DFT results

Q: What does TASK give for Si-on-Hf substitutional defect near the amorphous HfO2/amorphous InGa3Zn2O8 heterointerface (site in the amorphous HfO2 film, 0.8 Å off interface 2, CN = 6 (O)) (remark: one site in one model; shallow levels aren't counted)?
A: The only stable charge state within the gap of amorphous InGa3Zn2O8 is 0.00 e.

Task: estimate the HISS result for interstitial Zn near the interface of amorphous Al2O3 on amorphous InGa3Zn2O8 (5.8 Å into the amorphous InGa3Zn2O8 from interface 1, bonded to 3 O at charge +2) (remark: one site in one model; shallow levels aren't counted).
Answer: only stable charge state within the gap of amorphous InGa3Zn2O8 2 e